Calculated properties

Within r²SCAN, Ba2Ni2Ag [Immm] is found to have a Ni–Ni nearest-neighbor distance of 2.43 angstrom, a nearest-neighbour Ni–Ag distance of 2.65 angstrom and a nearest-neighbour Ba–Ni distance of 3.15 angstrom.
Within r²SCAN+rVV10, Y8BTe4Se3 [R-3m] is found to have an interband part of Im ε(ω) at a photon energy of 0.5 eV of 37, an interband part of Im ε(ω) at a photon energy of 0.75 eV of 20, an interband part of Im ε(ω) at a photon energy of 1 eV of 13, an interband part of Im ε(ω) at a photon energy of 1.25 eV of 8.7, an interband part of Im ε(ω) at a photon energy of 1.5 eV of 11 and an interband part of Im ε(ω) at a photon energy of 2 eV of 6.5.
rhombohedral AsAuSn2 [#166] was studied in r²SCAN, where its calculated energy band gap equals 0.00 eV.
Within r²SCAN shifted to the HSE06 gap, triclinic FO2V [#1] is found to have a refractive index n at 36° from [100] (λ = 589 nm) of 2.06, a n(589 nm) at 19° from the b axis of 2.26 and a n at 589 nm along the indicatrix axis 17° from the crystallographic c axis of 2.53.
Within r²SCAN, orthorhombic BaNiS3Zr [#63] is found to have a band center ε_3p − E_F of occupied S states of -4.58 eV.
monoclinic ClIY [#12] was studied in r²SCAN+rVV10 shifted to the HSE06 gap, where its long-wavelength refractive index equals 2.50, its optical permittivity ε_opt equals 6.27, its index of refraction n for 589 nm light equals 2.41, its optical anisotropy Δn in the long-wavelength limit equals 0.720, its optical birefringence at 589 nm equals 2.227 and its absorption threshold for vertical transitions at α = 1 μm⁻¹ equals 1.35 eV.
tetragonal AlCu2GaY [#129] was studied in r²SCAN, where its formation enthalpy equals -0.49 eV/atom.
Ca2TaMoO6 [P21/c] was studied in r²SCAN+U, where its hull distance equals 0.0 meV/atom, its density equals 6.14 g/cm3 and its formation enthalpy with spin-orbit coupling equals -3.096 eV/atom.
orthorhombic Ag2Se4SrTe [#74] was studied in r²SCAN+rVV10, where its reflectance at 450 nm equals 64 %, its reflectance at 550 nm equals 61 %, its reflectance at 633 nm equals 61 % and its reflectance at 650 nm equals 60 %.
Within r²SCAN+rVV10, RbCuPuS3 [Cmcm] is found to have a formation enthalpy of -1.50 eV/atom.
MoNi2Pd5 [Pbam] was studied in r²SCAN, where its bandwidth of hyperbolic dispersion equals 0.00 eV and its mean imaginary part of the interband dielectric function from 800 to 2500 nm equals 84.
Within r²SCAN, orthorhombic CuHfNaSe2Te [#63] is found to have an average Bader volume of Na of 10.2 Å3, an average Bader volume of Cu of 14.2 Å3, an average Bader volume of Hf of 13.8 Å3, an average Bader volume of Te of 37.7 Å3 and an average Bader volume of Se of 33.9 Å3.